* single hydrogen atom at an oxygen vacancy site in amorphous In-Ga-Zn oxide, cation ratio In:Ga:Zn = 3:1:1, total charge -1, r(H–Ga) = 1.59 Å, r(H–In) = 2.15 Å, r(H···O) = 2.57 Å to the nearest O: r2SCAN (remark: a learned potential made the glass; this method's wavenumbers just missed their lab check) highest harmonic wavenumber of H 1733 cm-1, Bader charge of H -0.44 e
* shorted HfO2-based FeCAP (Pca21 phase, (001) orientation) with WSi2(001) electrodes terminated by silicon, 8 cation planes thick, tetragonal WSi2 strained to fit the film, abrupt single-domain model, polarization counted from cubic fluorite: r²SCAN+rVV10 (remark: this method missed its lab check; includes any change in the interface's bonding) change in the electron barrier on polarization switching (pointing away from the electrode minus toward it) -0.66 eV, change in the electron barrier on polarization switching (pointing away from the electrode minus toward it, scaled to a thick film) -0.56 eV, effective screening length -0.045 Å
* one Sr atom on freestanding single-layer h-BN with an isolated N monovacancy, adsorbed state reached from the upper face, periodic substrate layer of 71 atoms: HSE06+rVV10 on r²SCAN+rVV10 geometries highest filled level relative to the vacuum (on the atom's side) -3.35 eV, lowest empty level relative to the vacuum (on the atom's side) -2.30 eV
* monoclinic hafnium(IV) oxide (P2_1/c), complex of C incorporated on the O sublattice and Ti incorporated on the Hf sublattice (C_O–Ti_Hf), charge +4, at a 3-fold site of O, C1 symmetry, local vibrational mode: the highest of 3, mainly a stretch of O-C: r2SCAN share of the mode's kinetic energy (on the defect's C) 0.61, share of the mode's kinetic energy (on an O 1.29 Å from the defect's C) 0.35, share of the mode's kinetic energy (on an O 1.34 Å from the defect's C) 0.03
* fifth intermediate in the aqueous cleavage of the Si-N bond of Si(NHSiH3)F2-NHSiH3 (a cluster model of silicon nitride) by water (helped by H3PO4), 3 further explicit waters, etchant at 1 mol/L, associative path; at this point: adduct: ωB97M-V/SMD//B3LYP-D4 Si-N Wiberg bond order (bond to the leaving group) 0.45, intrinsic atomic orbital charge on the central Si 1.86 e, intrinsic atomic orbital charge on the leaving N -0.93 e
* gas-phase ion-pair formation e⁻ + RuCpH → RuH⁺ + Cp⁻ + e⁻: B2GP-PLYP-D3(BJ)//ωB97X-D3(BJ) (remark: not checked against measurements; a ground state's spin is unsure) thermochemical threshold energy at 0 K 10.43 eV
* AlN:Sc (12.5 cat%), layered hexagonal structure with the layers fixed flat, zero pressure, one Al42Sc6N48 SQS: r²SCAN+rVV10 mean Bader charge of Al 2.52 e, mean Bader charge of Sc 1.88 e, mean Bader charge of N -2.44 e
* amorphous SiO2 with 4.1 OH/nm², reaction [C4H9O3P]H* + Hf(NEtMe)4 → [C4H9O3P]Hf(NEtMe)3* + HNEtMe (Hf(NEtMe)4 = tetrakis(ethylmethylamido)hafnium) at a full inhibitor layer of butylphosphonic acid (bound by BuPO3H2 + OH* → PC4H10O3* + H2O; 3.4 per nm²), less one molecule per cell,, cell footprint 1.45 nm², gas pressure set to 10 Pa: transition-state theory on optB88-vdW//r²SCAN+rVV10 (remark: not checked against measurements; an upper limit; one patch of a glass that a learned potential made; the slab has a lower form; with estimated vibrations) log10 of the reaction probability per collision (250 °C) 0.0
* clean TiN(100), reaction Hf(OiPr)4 → C12H27HfO4* + H* (by C-H scission, on the surface's metal atoms; Hf(OiPr)4 = tetraisopropoxohafnium), 1.78 nm² supercell: r²SCAN+rVV10 (remark: this method missed its lab check on barriers) activation barrier (from the adsorbed state) 1.83 eV, transition-state energy (relative to the separated reactants) -2.27 eV
* otherwise H-terminated Si(110), band of the bend of H bonded to two Si (one mode per cell) at the reacting site after the step SiH2Cl* → SiH* + HCl(g) (at two bonded surface atoms (Ge-SiH2Cl and Ge-H)), cell area 1.3 nm²: r²SCAN+rVV10 (remark: not checked against measurements; this method's intensities are noisy on Si and Ge, and weak ones by twofold or more; the product may have lower forms) infrared intensity (per cell, field normal to the surface) 3.2 km/mol
* zinc-blende GaP (F-43m), interstitial Na, in the lowest form on its migration path: HSE06 (remark: a rival form or path lies close; not checked against measurements) isotropic principal value of the elastic dipole (positive if it expands the crystal) (charge +1, Fermi level at the valence band top) 8.3 eV
* a-InGaZnO4 model prepared by cooling at 270 K/ps, O atom (bonded to 1 In, 1 Ga and 1 Zn; 3.83 Å from the defect) (the higher in shift of 2 such) at an O vacancy (charge +2; the missing O was bonded to 2 In and 1 Zn; nearest metals Zn at 2.0 Å, In at 2.5 Å, In at 2.6 Å, Zn at 2.8 Å and Zn at 3.0 Å): r2SCAN (remark: not checked against measurements; a learned potential made the glass; includes a lasting rearrangement of the glass; without the cell's charged background, about 0.2 eV higher per unit of positive charge; with the core hole its sign may differ) initial-state O 1s binding-energy shift (relative to its element's mean in the defect-free film) -0.24 eV, initial-state O 1s binding-energy shift (relative to the same atom without the defect) -0.41 eV
* reaction RuO4* → RuO3* + O* on Al-terminated RuAl(100) precovered with 2.8 CH3CH(CH2)CH3 per nm², surface cell area 1.07 nm²: harmonic transition-state theory on optB88-vdW//rev-vdW-DF2 (remark: the same calculation in rev-vdW-DF2 missed its lab check on clean surfaces' barriers; the barrier may be too high, as the path starts above the reactants' lowest state; no saddle, and the path may rise further; may be too fast, as any rise to the separated fragments isn't counted) log10 of the reaction probability per collision from the gas (300 °C, if the layer doesn't block it) 0.0
* CH3CH(ads) → CH3(ads) + CH(ads) on mixed-terminated (Al/Ir) IrAl(110): rev-vdW-DF2 (remark: this method missed its lab check) activation barrier from the adsorbed reactant 1.31 eV
* bond scission in adsorbed N2H4 to give 2 NH2* on Mo(110): rev-vdW-DF2 (remark: this method missed its lab check) activation barrier from the adsorbed reactant 0.28 eV, energy of the transition state relative to the gas-phase reactant -1.45 eV
* gas-phase dissociative electron attachment e⁻ + AlBr3(NHMe2) → AlBr3⁻ + HNMe2: PBE0-D3(BJ)//ωB97X-D3(BJ) (remark: not checked against measurements) thermochemical threshold energy at 0 K 0.20 eV